When tetragonal Cs2SrCdBi2 (#115) is calculated with SevenNet-l3i5 (machine-learned potential) (remark: without LO-TO splitting), the highest-frequency Γ mode without LO–TO splitting is 106 cm⁻¹.
We ran PBEsol+SOC on orthorhombic cobalt metasilicate (CoSiO3) (#51) and found that its computed band gap is 0.0 eV.
When CoNi2Cd3 (P4/mmm) (on the lattice of CoNi2Ga3) is calculated with DFT-LDA, the DOS within ~0.2 eV of EF is 0.595 states/eV per atom.
We ran SevenNet-0 (machine-learned potential) on orthorhombic NbMo2Si6 (#21) ((001) biaxial strain, ε∥ = +2%, ε⊥ = 0) and found that its strain energy is 12.53 meV/atom and its average in-plane stress (tensile positive) is 6.776 GPa.
We ran r²SCAN on zinc-blende magnesium selenide (under 0.5 GPa) and found that its volume is 26 Å3/atom.
We ran r²SCAN on rhombohedral MgCd2Zn3O6 (#146) and found that its direction-averaged hole mass mh (harmonic mean) is 0.623 m0.
When hexagonal Mn2Ge (#194) ([0001], [11-20] shear strain component = +1.5%) is calculated with GGA-PBEsol, the magnetic moment is 1.3 μ_B/atom.
When Se4I4BrCl3 (P1) is calculated with DFT-LDA, the direction-averaged hole mass mh (harmonic mean) is 0.826 m0.
We ran r²SCAN on NaGaSi (P63/mmc) and found that its direction-averaged hole mass mh (harmonic mean) is 0.195 m0.
We ran r2SCAN+SOC on Cd2SnSiSb4 (I-42m) and found that its DOS within ~0.2 eV of EF is 0.089 states/eV per atom.
We ran HSE on Ag3SbO4 (P-43n) (+1% uniaxial strain along [110]) and found that its volume is 16 Å3/atom.
We ran MACE-MPA-0 (machine-learned potential) on InGa4P5 (R3m) and found that its volume is 22 Å3/atom.
When tetragonal ScAuAg (#107) is calculated with HSE12s, the volume is 19 Å3/atom.
When Ge3Si (P3m1) (-1% biaxial strain in the (0001) plane) is calculated with r²SCAN, the computed Eg^dir is 0.464 eV.
We ran SevenNet-0 (machine-learned potential) on Mg2La2Ag2SiGe3 (C2) and found that its Voigt–Reuss–Hill shear modulus is 22.60 GPa, its aggregate Young's modulus Y (VRH) is 61.10 GPa, its highest zone-center phonon frequency of the computed cell is 328.6 cm⁻¹, its mixing energy relative to MgLaAgSi2 and MgLaAgGe2 in the I-4m2 structure is 3.908 meV/atom, its Poisson's ratio νH in the Hill approximation is 0.352 and its longitudinal sound velocity vl (polycrystalline) is 4.018 km s⁻¹.
We ran PET-OMAD-S (machine-learned potential) on InAlSb2 (Pmn21) and found that its volume is 32 Å3/atom.